DFT results

KLi₆BiO₆ [R3̄m], +0.5% uniaxial deformation along [11̄00] | PBEsol | calculated E_g^dir: 1.515 eV